compound & symmetry & case & method & remark & result \\
\hline
3C-SiC & F-43m & Ge on C's site, neutral & PBEsol (partly with r2SCAN force constants) + T-matrix and Boltzmann transport & the same calculation in r2SCAN missed its lab check; may not be converged in the phonon mesh & defect concentration n$_d$ that lowers κ$_L$ by 10% at 300 K 2.1e+18 cm⁻³; defect concentration n$_d$ that lowers κ$_L$ by 50% at 300 K 5.6e+19 cm⁻³ \\
zinc blende Ge$_{0.5}$Si$_{0.5}$ & - & substitutional Hf impurity at the Si site ($\mathrm{Hf_{Si}}$), ordered model, neutral & PBEsol (partly with r2SCAN force constants) + T-matrix and Boltzmann transport & the same calculation in r2SCAN missed its lab check; from a small supercell, whose images affect the defect strongly; the real, disordered material conducts heat much less well & defect concentration n$_d$ that lowers κ$_L$ by 10% at 300 K 6.8e+17 cm⁻³; defect concentration n$_d$ that lowers κ$_L$ by 50% at 300 K 1.5e+19 cm⁻³ \\
alpha-aluminum oxide & - & substitutional P impurity at the Al site ($\mathrm{P_{Al}}$), charge -2, P relaxed off the site, no free-carrier scattering, averaged over directions & HSE06 (partly with r2SCAN force constants) + T-matrix and Boltzmann transport & the same calculation in r2SCAN missed its lab check on dopants that give free carriers; the defect's scattering is probably a little low & defect concentration n$_d$ that lowers κ$_L$ by 10% at 300 K 1.7e+19 cm⁻³; defect concentration n$_d$ that lowers κ$_L$ by 50% at 300 K 2.7e+20 cm⁻³ \\
zinc-blende InP & F-43m & Y on In's site, neutral & r2SCAN + T-matrix and Boltzmann transport & this method missed its lab check & defect concentration n$_d$ that lowers κ$_L$ by 10% at 300 K 3.1e+18 cm⁻³; defect concentration n$_d$ that lowers κ$_L$ by 50% at 300 K 6e+19 cm⁻³ \\
C & Fd-3m & interstitial Zn, charge -1, 1 unpaired electron, no free-carrier scattering & r2SCAN + T-matrix and Boltzmann transport & this method missed its lab check on dopants that give free carriers; leaves out scattering by the defect's spin or reorientation & defect concentration n$_d$ that lowers κ$_L$ by 10% at 300 K 1e+18 cm⁻³; defect concentration n$_d$ that lowers κ$_L$ by 50% at 300 K 1.5e+19 cm⁻³ \\
zinc-blende GaAs & F-43m & K on Ga's site, charge -2, K relaxed off the site, no free-carrier scattering & HSE06 (partly with r2SCAN force constants) + T-matrix and Boltzmann transport & the same calculation in r2SCAN missed its lab check on dopants that give free carriers; the defect's scattering is probably a little low; from a small supercell, whose images affect the defect strongly; rough, as an atom is too loosely held to be harmonic & defect concentration n$_d$ that lowers κ$_L$ by 10% at 300 K 2.3e+18 cm⁻³; defect concentration n$_d$ that lowers κ$_L$ by 50% at 300 K 4.4e+19 cm⁻³ \\
AlSb & F-43m & Sn on Al's site, charge +1, no free-carrier scattering & HSE06 (partly with r2SCAN force constants) + T-matrix and Boltzmann transport & the same calculation in r2SCAN missed its lab check on dopants that give free carriers; the defect's scattering is probably a little low & defect concentration n$_d$ that lowers κ$_L$ by 10% at 300 K 6.6e+18 cm⁻³; defect concentration n$_d$ that lowers κ$_L$ by 50% at 300 K 9.4e+19 cm⁻³ \\
c-silicon & - & interstitial K atom ($\mathrm{K_{i}}$), charge +1, no free-carrier scattering & HSE06 (partly with r2SCAN force constants) + T-matrix and Boltzmann transport & the same calculation in r2SCAN missed its lab check on dopants that give free carriers & defect concentration n$_d$ that lowers κ$_L$ by 10% at 300 K 7.9e+18 cm⁻³; defect concentration n$_d$ that lowers κ$_L$ by 50% at 300 K 1.3e+20 cm⁻³ \\
wurtzite AlN & P63mc & Sb on Al's site, charge +2, no free-carrier scattering, averaged over directions & PBEsol (partly with r2SCAN force constants) + T-matrix and Boltzmann transport & the same calculation in r2SCAN missed its lab check on dopants that give free carriers; the defect's scattering is probably a little low & defect concentration n$_d$ that lowers κ$_L$ by 10% at 300 K 2.7e+18 cm⁻³; defect concentration n$_d$ that lowers κ$_L$ by 50% at 300 K 4.9e+19 cm⁻³ \\
zinc blende boron phosphide & No. 216 & interstitial Cu atom ($\mathrm{Cu_{i}}$), charge +1, no free-carrier scattering & r2SCAN + T-matrix and Boltzmann transport & this method missed its lab check on dopants that give free carriers & defect concentration n$_d$ that lowers κ$_L$ by 10% at 300 K 1.7e+18 cm⁻³; defect concentration n$_d$ that lowers κ$_L$ by 50% at 300 K 5.4e+19 cm⁻³ \\
periclase (magnesium oxide) & - & substitutional Ti impurity at the Mg site ($\mathrm{Ti_{Mg}}$), charge +2, no free-carrier scattering & HSE06 (partly with r2SCAN force constants) + T-matrix and Boltzmann transport & the same calculation in r2SCAN missed its lab check on dopants that give free carriers; the defect's scattering is probably a little low & defect concentration n$_d$ that lowers κ$_L$ by 10% at 300 K 4.4e+19 cm⁻³; defect concentration n$_d$ that lowers κ$_L$ by 50% at 300 K 8.7e+20 cm⁻³ \\
indium gallium zinc oxide (ZnInGaO$_4$) & No. 160 & substitutional Nb impurity at the In site ($\mathrm{Nb_{In}}$), ordered model, charge +2, no free-carrier scattering, averaged over directions & r2SCAN + T-matrix and Boltzmann transport & this method missed its lab check on dopants that give free carriers; the defect's scattering is probably a little low; the change in the bonds probably reaches beyond the atoms calculated; the real, disordered material conducts heat much less well & defect concentration n$_d$ that lowers κ$_L$ by 10% at 300 K 4.2e+19 cm⁻³ \\
beta-silicon nitride & - & substitutional Ge impurity at the Si site ($\mathrm{Ge_{Si}}$), charge -2, Ge relaxed off the site, like an interstitial beside a vacancy, no free-carrier scattering, averaged over directions & r2SCAN + T-matrix and Boltzmann transport & this method missed its lab check on dopants that give free carriers; the defect's scattering is probably a little low; may not be converged in the phonon mesh; this method makes the pure crystal's conductivity far too high; a defect's relative effect may be much too large & defect concentration n$_d$ that lowers κ$_L$ by 10% at 300 K 3.2e+18 cm⁻³; defect concentration n$_d$ that lowers κ$_L$ by 50% at 300 K 5.1e+19 cm⁻³ \\
diamond-cubic germanium & No. 227 & interstitial Li atom ($\mathrm{Li_{i}}$), charge +1, no free-carrier scattering & r2SCAN + T-matrix and Boltzmann transport & this method missed its lab check on dopants that give free carriers & defect concentration n$_d$ that lowers κ$_L$ by 10% at 300 K 9.7e+19 cm⁻³ \\